Ba2PTaO6 (P4/mmm, no. 123) | revPBE | computed bandgap energy: 0.00 eV